the reactant complex of the gas-phase addition VOCl3 + BH3 → VH(BH2O)Cl3, singlet by ωB97X-D3(BJ) → MBO(Cl–B) for the additional bond between reactants 1 and 2 1.12, net charge of the first reactant fragment from Hirshfeld population analysis 0.01 e